With r2SCAN+D3(BJ), we obtain for Br substituting for Te (site 4 of 4) in In5Ga3Te4Se4 (space group Pm) (1 in 8) a lattice parameter a of 7.100 Å, a lattice constant b of 4.076 Å, a lattice parameter c of 17.29 Å, a mean dopant–neighbour distance over the 3 closest atoms of 2.767 Å and a lattice volume change on a per-atom basis of -0.278 %.